{"compound": "Ga3PtRu2(100)", "space_group": "Cmmm, #65", "system": "d_slab = 8.4 Å", "method": "r2SCAN", "density of states within about 0.2 eV of the Fermi level [states/eV per atom]": 0.529}
{"compound": "ordered MgZn0.25Cd0.75LaIn", "space_group": "P-43m, #215", "method": "PBEsol", "shear modulus (Hill average) [GPa]": 29.21, "Young's modulus (Hill average) [GPa]": 74.38, "highest zone-centre vibration of the computed cell [cm⁻¹]": 192.7, "energy of mixing from MgLaZnIn and MgLaCdIn in the F-43m structure [meV/atom]": 0.004, "Poisson's ratio (Hill average)": 0.273, "longitudinal speed of sound in a polycrystal [km/s]": 3.845}
{"compound": "Al2Cu2IrPdTi2", "space_group": "P-4m2, #115", "method": "HSE06", "density of states within about 0.4 eV of the Fermi level [states/eV per atom]": 0.405}
{"compound": "Ca5Ga", "space_group": "P4/mmm", "method": "PBEsol", "density of states within about 0.2 eV of the Fermi level [states/eV per atom]": 0.963}